Calculated properties

MoSi2 (I4/mmm), O migration by the interstitial mechanism, in the slowest direction, along [001] | PBEsol + harmonic transition-state theory on rescaled r2SCAN geometries and vibrations (remark: not checked against measurements) | log10 of the diffusion coefficient in m²/s at 100 °C -19.6 | log10 of the diffusion coefficient in m²/s at 400 °C -13.5 | log10 of the diffusion coefficient in m²/s at 800 °C -10.7 | apparent activation energy of the diffusion coefficient at 400 °C 1.01 eV | log10 D0 (D0 in m²/s, T = 400 °C) -5.9
the reaction Ir(C2H4)2(acac)* → Ir(C2H4)2* + acac* on Ir(211) precovered with 6.6 CH3 per nm², 1.82 nm² cell, acac: acetylacetonate | harmonic transition-state theory on RPBE//rev-vdW-DF2 (remark: the barrier may be far too high, as the path may not begin at the reactant's lowest pose; DFT didn't follow the whole path; may be too fast, as any rise to the separated fragments isn't counted; the reactant is unbound in this method, so this means little) | base-10 logarithm of the forward reaction rate constant in s⁻¹ at 200 °C -27.4 | base-10 logarithm of the forward reaction rate constant in s⁻¹ at 300 °C -20.8 | base-10 logarithm of the forward reaction rate constant in s⁻¹ at 400 °C -16.1
hafnium silicate (HfSiO₄) (I4₁/amd, No. 141), phosphorus–lanthanum defect pair (PSi–LaHf), charge +1, spin 1/2, about C2v symmetry, nucleus: La with 8 O at 2.29 to 2.49 Å, part of the defect, 2.43 Å from the atom with the most spin | DD-PBE0 on HSE06 geometries | net spin within the atom's Voronoi cell 0.028 electrons
the reaction Ru(acac)2(CO)2* + O* → Ru(acac)(CO)2* + CH3C(O)2CHC(CH3)O* on Ru(10-11), acac: acetylacetonate | rev-vdW-DF2 (remark: the saddle is only one stage's, and another may be higher; the barrier may be far too high, as the path may not begin at the reactant's lowest pose; DFT didn't follow the whole path) | TS Ru···O distance (bond cleavage) 2.87 Å | length of the forming C-O bond in the transition state 1.44 Å | imaginary frequency of the transition state (magnitude, rigid slab) 105 cm-1 | net QTAIM charge on the adsorbate in the transition state -2.42 e | zero-point energy correction to the forward activation energy 0.05 eV
a-In-Ga-O (cation ratio In:Ga = 1:1), O atom (neighbours Ga at 1.84 Å (which has 4 O), Ga at 1.84 Å (3 O), Ga at 2.06 Å (6 O); 3.72 Å from the defect) at an O vacancy holding one H (charge 0; as H on metal; the missing O was bonded to 1 In and 2 Ga; nearest metals Ga at 2.0 Å, Ga at 2.3 Å, In at 2.4 Å, In at 2.7 Å and In at 3.5 Å) | LAK on r2SCAN geometries (remark: not checked against measurements; a learned potential made the glass; this form is never the stable one in HSE06) | contact hyperfine parameter for O-17 -47.6 MHz | smallest-magnitude principal component of the oxygen-17 hyperfine interaction -32.4 MHz | intermediate-magnitude principal value of the ¹⁷O hyperfine tensor -32.6 MHz | ¹⁷O HFC tensor principal value of greatest magnitude -77.8 MHz
theta-Al2O3 (C2/m), Hf on Al's site next to a vacancy of Al, in its lowest form at each charge | HSE06 hybrid DFT (remark: the supercell may bias an open shell's anisotropy; not checked against measurements) | change in charged-state formation energy at EF = VBM, q = -1, hydrostatic ΔV/V = -1.5% 143 meV | change in charged-state formation energy at EF = VBM, q = -1, hydrostatic ΔV/V = +1.5% -154 meV | formation energy at -2% (001) biaxial strain relative to the unstrained crystal, charge state -1, Fermi level at the valence band maximum -36 meV | formation energy at +2% (001) biaxial strain relative to the unstrained crystal, charge state -1, Fermi level at the valence band maximum -28 meV | change in defect formation energy at -1% strain under uniaxial stress along [100], charge state -1, Fermi level at the VBM 85 meV | change in defect formation energy at +1% strain under uniaxial stress along [100], charge state -1, Fermi level at the VBM -86 meV
dissociation step *Rh(CH₂CHCH₂)(CH₂CHCH) → *Rh(CH₂CHCH₂) + *CH₂CHCH on the (100) facet of Rh | harmonic transition-state theory on optB88-vdW//rev-vdW-DF2 (remark: the same calculation in rev-vdW-DF2 missed its lab check on barriers) | base-10 logarithm of the forward reaction rate constant in s⁻¹ at 200 °C 10.4 | base-10 logarithm of the forward reaction rate constant in s⁻¹ at 300 °C 10.8 | base-10 logarithm of the forward reaction rate constant in s⁻¹ at 400 °C 11.1 | log10 of the backward rate constant in site⁻¹ s⁻¹ at 300 °C and unit coverages 11.2
Nb₄N₃ (I4/mmm, No. 139), O bound to the Nb vacancy, the lowest of the inequivalent Nb sites, O next to 5 Nb, host N displaced off the lattice sites | r2SCAN+rVV10 on rescaled r2SCAN geometries (remark: not checked against measurements; the lowest interstitial has a host atom off its site, which may take a high barrier to reach; in the undisturbed crystal it would dissolve less, bind to vacancies more strongly and perhaps move faster) | binding energy of interstitial oxygen to the vacancy excluding ZPE (positive for attraction) 1.47 eV | Eb(O–vacancy) for interstitial O (positive = bound, incl. r²SCAN ZPE) 1.46 eV
Si(100)-(2×1) passivated with one F per dimer atom (two per dimer), etch step F(g) → F (on the site's own Si), with the surface's Ge-Si (the named bond) parted (the first reaction of F• near the Si-Ge back bond of (*Ge)2(*SiF)SiF; Ge in place of two of the site's Si neighbours), 1.18 nm² supercell | r2SCAN+rVV10 (remark: the etchant has already bound at the start; the path was followed in a higher electronic state; the saddle may be that of another motion) | ZPE correction to Ea, referenced to the start of the path -0.02 eV
gold (Au) (Fm-3m, No. 225), bound vacancy–boron pair, B coordinated by 5 Au | r2SCAN+rVV10 on rescaled r2SCAN geometries (remark: not checked against measurements) | binding energy of interstitial boron to the vacancy excluding ZPE (positive for attraction) 0.18 eV | Eb(B–vacancy) for interstitial B (positive = bound, incl. r²SCAN ZPE) 0.17 eV
ZB gallium arsenide, beryllium–arsenic defect pair (BeGa–AsGa), charge 0, spin 1/2, about Cs symmetry, nucleus: As with 3 Ga at 2.48 to 2.49 Å and 1 As at 2.52 Å, 4.13 Å from the atom with the most spin, mean of 2 alike | PBEsol on HSE06 geometries | ⁷⁵As NQCC 119 MHz | net spin within the atom's Voronoi cell 0.113 electrons
the reaction SiH3Cl* → SiH2Cl* + H* on Ru/Si-terminated CsCl-type RuSi(110) precovered with 7.2 Cl per nm², 0.97 nm² cell | RPBE//rev-vdW-DF2 (remark: the surface itself rearranges; the layer rearranges into a higher form than its reference, and a lower one may exist) | reverse activation barrier from the separately adsorbed products 0.49 eV | transition-state energy relative to the gas-phase reactant 0.72 eV | TS energy shift, covered minus clean surface, gas-referenced 1.27 eV